Simulation summary

According to optB88-vdW//r²SCAN+rVV10, dicarbonyl(cyclopentadienyl)cobalt adsorbed on clean (111) surface of copper (0.88 nm² periodic slab model) (remark: not checked against measurements; a structure isn't fully relaxed) has a molecular adsorption energy, E(surface + molecule) − E(surface) − E(molecule) of -0.95 eV. According to transition-state theory on r²SCAN+rVV10, bis(ethylcyclopentadienyl)ruthenium adsorbed on H-terminated Si0.5Ge0.5(100)-(2×1) (one H per dimer atom) (1.22 nm² supercell, gas pressure 10 Pa) (remark: not checked against measurements; one random arrangement of the alloy) has a log10 of the equilibrium fractional coverage by the intact molecule at 250 °C, ignoring reactions of -7.7. According to optB88-vdW//r²SCAN+rVV10, the reaction Mo(CO)6 → Mo(CO)5* + CO* at a full inhibitor layer of pivalic acid (bound by tBuCOOH → C5H9O2* + ½ H2; 3.9 per nm²) on bare TiN(100) (1.78 nm² cell) (remark: not checked against measurements; from a constrained structure, not a true saddle; the reference layer relaxed to a lower form) has an energy of the transition state with respect to the separated reactants of 5.47 eV and an increase in TS energy caused by the inhibitor, relative to the uninhibited surface, each at its best site of 6.29 eV. According to transition-state theory on ωB97M-V//r²SCAN+rVV10, the reaction RuCp2 → Ru(C5H5)* + C5H5* (RuCp2 = bis(cyclopentadienyl)ruthenium) on clean amorphous Al2O3 (1.11 nm² supercell, gas pressure 10 Pa) (remark: r2SCAN+rVV10 missed its lab check on sticking probabilities; a lower path may exist; one patch of a glass that a learned potential made) has a log10 of the reverse rate constant in s⁻¹ at 250 °C of 0.8. According to transition-state theory on r²SCAN+rVV10, the reaction Hf(NMe2)4 → C8H23HfN4* + H* (by C-H scission; Hf(NMe2)4 = tetrakis(dimethylamido)hafnium) at a full inhibitor layer of butanal (bound by butanal → C4H7O* + ½ H2; 5.4 per nm²) on clean (111) surface of platinum (1.67 nm² supercell, gas pressure 10 Pa) (remark: not checked against measurements; a product has no bond to the surface, and might desorb; an unconfirmed saddle; assumes that the H is carried off; the inhibitors move aside, over an unknown barrier; the reference layer relaxed to a lower form; with estimated vibrations) has a log10(net TOF / s⁻¹) at 150 °C, without competing reactions of -16.4, a log10(net TOF / s⁻¹) at 250 °C, without competing reactions of -14.4 and a log10(net TOF / s⁻¹) at 350 °C, without competing reactions of -13.1. According to transition-state theory on r²SCAN+rVV10, butanethiol adsorbed on bare NiAl(110) surface (0.92 nm² supercell, gas pressure 10 Pa) (remark: not checked against measurements) has a log10 of the equilibrium fractional coverage by the intact molecule at 250 °C, ignoring reactions of -4.9. According to transition-state theory on r²SCAN+rVV10, the reaction O-H* + Ru(C6H6)(chd) → O-Ru(C6H6)(chd·H)* (Ru(C6H6)(chd) = (benzene)(1,3-cyclohexadiene)ruthenium) on OH/NH-covered β-Si3N4(0001), with 6.0 OH nm⁻² and 6.0 NH nm⁻² (1.50 nm² supercell, gas pressure 10 Pa) (remark: this method missed its lab check on sticking probabilities; a lower path may exist; the product can fall back, so it assumes a further step that takes 1 s; the saddle may be that of another motion; the slab has a lower form) has a log10(net TOF / s⁻¹) at 150 °C, without competing reactions of -14.2, a log10(net TOF / s⁻¹) at 250 °C, without competing reactions of -14.4, a log10(net TOF / s⁻¹) at 350 °C, without competing reactions of -14.5 and a log10(net TOF / s⁻¹) at 450 °C, without competing reactions of -14.5. According to transition-state theory on r²SCAN+rVV10, H2 adsorbed on a full inhibitor layer of 2,2,6,6-tetramethyl-3,5-heptanedione (enol) (bound by Hthd → C11H19O2* + ½ H2; 1.3 per nm²) on clean (110) surface of tungsten (1.48 nm² periodic slab model) (remark: this method missed its lab check on layers' densities and losses) has an activation energy of non-dissociative desorption at 250 °C (Arrhenius) of 0.00 eV, a log10(A_des / s⁻¹) for molecular desorption at 250 °C of 12.4, a log10[k_des,mol (s⁻¹)] at 150 °C of 12.3, a log10[k_des,mol (s⁻¹)] at 250 °C of 12.3, a log10[k_des,mol (s⁻¹)] at 350 °C of 12.3 and a log10[k_des,mol (s⁻¹)] at 450 °C of 12.3.